crystal & symmetry & system & method & remark & quadrupole coupling eQVzz/h of ²⁷Al [MHz] & net spin on the atom (in its Voronoi cell) [electrons] \\
\hline
wurtzite AlN & P63mc & Ge on Al's site next to O on N's site, charge +1, spin 1/2, about Cs symmetry, nucleus: Al with 1 O at 1.83 Å and 3 N at 1.86 to 1.89 Å, 3.29 Å from the atom with the most spin, mean of 2 alike & r²SCAN on HSE06 geometries & this charge is never the stable one & 7.32 & 0.004 \\
alpha-Al2O3 & - & Tc(Al), charge -1, spin 1/2, about C3 symmetry, nucleus: Al with 6 O at 1.85 to 2.00 Å, 3.54 Å from the atom with the most spin, mean of 3 alike & r²SCAN on HSE06 geometries & - & -5.80 & 0.001 \\